First-principles data

Ga6NP5 (C222), under biaxial strain of +2.4% in the (001) plane by PET-OMat-S (machine-learned potential) -> E(ε) − E(0) 9.060 meV atom⁻¹, average in-plane stress (tensile positive) 3.107 GPa
ordered In0.25Ga0.25Al0.5N (Cm), +4.5% axial strain along [001] at fixed cross-section by PET-MAD-S 1.6 (machine-learned potential) -> E(ε) − E(0) 23.82 meV atom⁻¹, uniaxial stress (tension positive) 13.87 GPa
As3RbZn4 (P4/mmm), under biaxial strain of -0.75% in the (001) plane by DFT (PBE) -> E(ε) − E(0) 0.723 meV atom⁻¹, average in-plane stress (tensile positive) -0.633 GPa
PbSb2Te4 (R-3m), under biaxial strain of +3% in the (0001) plane by DFT-LDA -> E(ε) − E(0) 12.31 meV atom⁻¹, average in-plane stress (tensile positive) 2.030 GPa
SnSi3O8 (C2), -1% biaxial strain in the (001) plane by rigid-ion Morse (force field) -> E(ε) − E(0) 0.325 meV atom⁻¹, average in-plane stress (tensile positive) -0.361 GPa
ordered Ge0.625Si0.375 (P3m1), under biaxial strain of +1.5% in the (0001) plane by DFT (PBE) -> E(ε) − E(0) 5.448 meV atom⁻¹, average in-plane stress (tensile positive) 2.526 GPa
ordered Zr0.2Ti0.8N (Immm), under biaxial strain of +1% in the (001) plane by PET-OMAD-S (machine-learned potential) -> E(ε) − E(0) 2.889 meV atom⁻¹, average in-plane stress (tensile positive) 4.611 GPa
chalcopyrite AgInS2 (I-42d), under biaxial strain of -2% in the (110) plane by SevenNet-l3i5 (machine-learned potential) -> E(ε) − E(0) 5.071 meV atom⁻¹, average in-plane stress (tensile positive) -1.598 GPa
ordered WSe1.25Te0.75 (P3m1), under biaxial strain of -1.5% in the (0001) plane by PET-MAD-S 1.6+D3(BJ) (machine-learned potential) -> E(ε) − E(0) 5.964 meV atom⁻¹, average in-plane stress (tensile positive) -2.944 GPa
ordered Ge0.75Si0.25 (P3m1), ε_[11-20] = +1.2%, uniaxial by Tersoff (force field) -> E(ε) − E(0) 1.423 meV atom⁻¹, uniaxial stress (tension positive) 1.727 GPa
ordered Sn0.5Ge0.5SSe, 2D sheet, uniaxial strain of +2% parallel to the shortest primitive vector by MACE-MPA-0 (machine-learned potential) -> E(ε) − E(0) 2.489 meV atom⁻¹, uniaxial stress (tension positive) 1.001 N/m
K2NiF4-type O4RuSr2, under biaxial strain of -4.5% in the (001) plane by CHGNet 0.3.0 (machine-learned potential) -> E(ε) − E(0) 51.66 meV atom⁻¹, average in-plane stress (tensile positive) -15.63 GPa
Se2Si (C2), under biaxial strain of -2% in the (001) plane by DFT (PBEsol) -> E(ε) − E(0) 4.651 meV atom⁻¹, average in-plane stress (tensile positive) -1.062 GPa
ZrP2 (Pnma), -0.5% uniaxial strain along [010] by MACE-MPA-0 (machine-learned potential) -> E(ε) − E(0) 0.264 meV atom⁻¹, uniaxial stress (tension positive) -1.039 GPa
InPb4Te5 (I4/mmm), ε_[100] = -2%, uniaxial by r2SCAN meta-GGA -> E(ε) − E(0) 2.031 meV atom⁻¹, uniaxial stress (tension positive) -0.976 GPa
C2TaZr (R-3m), ε_[0001] = -2%, uniaxial by MACE-MPA-0 (machine-learned potential) -> E(ε) − E(0) 7.469 meV atom⁻¹, uniaxial stress (tension positive) -9.864 GPa
CdCs4F12Ni3 (R-3m), under biaxial strain of +2.4% in the (0001) plane by PET-OMat-S+D3(BJ) (machine-learned potential) -> E(ε) − E(0) 4.969 meV atom⁻¹, average in-plane stress (tensile positive) 1.890 GPa
CaMnO2 (C2/m), -2.4% biaxial strain parallel to (001), zero out-of-plane strain by rigid-ion Morse (force field) -> E(ε) − E(0) 13.07 meV atom⁻¹, average in-plane stress (tensile positive) -7.511 GPa
Ru, under biaxial strain of -2.4% in the (11-20) plane by EAM (force field) -> E(ε) − E(0) 38.65 meV atom⁻¹, average in-plane stress (tensile positive) -19.04 GPa
LiTaO3 (R-3c), +4.5% biaxial strain in the (0001) plane, other dimensions held by DFT (PBEsol) (remark: doubtful: two programs disagree under PBEsol) -> E(ε) − E(0) 39.41 meV atom⁻¹
AlSb, under biaxial strain of +1.5% in the (111) plane by r2SCAN meta-GGA -> E(ε) − E(0) 4.617 meV atom⁻¹, average in-plane stress (tensile positive) 1.790 GPa
HfWTi3C5 (R3m), +1% uniaxial strain along [0001] by PET-OMAD-S (machine-learned potential) -> E(ε) − E(0) 1.060 meV atom⁻¹, uniaxial stress (tension positive) 3.377 GPa
Cu2Se4SnZn (I-42m), ε_[100] = -0.8%, uniaxial by DFT (PBE) -> E(ε) − E(0) 0.200 meV atom⁻¹, uniaxial stress (tension positive) -0.313 GPa
PbCd3Se2Te2 (Pm), -1.6% biaxial strain in the (010) plane by DFT (PBE) -> E(ε) − E(0) 2.636 meV atom⁻¹, average in-plane stress (tensile positive) -0.681 GPa
ζ-FeZn13, under biaxial strain of +2% in the (001) plane by MACE-MPA-0 (machine-learned potential) -> E(ε) − E(0) 4.035 meV atom⁻¹, average in-plane stress (tensile positive) 2.152 GPa
O2Ti(B) (C2/m), +1.6% biaxial strain parallel to (001), zero out-of-plane strain by Buckingham (force field) -> E(ε) − E(0) 7.778 meV atom⁻¹, average in-plane stress (tensile positive) 6.220 GPa
Pb2SSe (R-3m), -1.5% biaxial strain in the (0001) plane by DFT (PBE) -> E(ε) − E(0) 3.127 meV atom⁻¹, average in-plane stress (tensile positive) -1.164 GPa
ordered Ge1.5Si1.5N4 (P-6), ε_[0001] = +1%, uniaxial by DFT (PBEsol) -> E(ε) − E(0) 1.488 meV atom⁻¹, uniaxial stress (tension positive) 4.163 GPa
AgSTeY (Pmm2), under biaxial strain of -1% in the (001) plane by DFT (PBEsol) -> E(ε) − E(0) 1.658 meV atom⁻¹, average in-plane stress (tensile positive) -0.975 GPa
K2SbNbO6 (Pmm2), -3% biaxial strain in the (100) plane by DFT (PBEsol) -> E(ε) − E(0) 30.31 meV atom⁻¹, average in-plane stress (tensile positive) -14.23 GPa
GeN4Si2 (Imma), under biaxial strain of -0.8% in the (001) plane by DFT (PBE) -> E(ε) − E(0) 1.950 meV atom⁻¹, average in-plane stress (tensile positive) -4.183 GPa
ordered ScTa0.5Nb0.5Se3 (R3), under biaxial strain of +1% in the (0001) plane by SevenNet-0 (machine-learned potential) -> E(ε) − E(0) 1.413 meV atom⁻¹, average in-plane stress (tensile positive) 0.978 GPa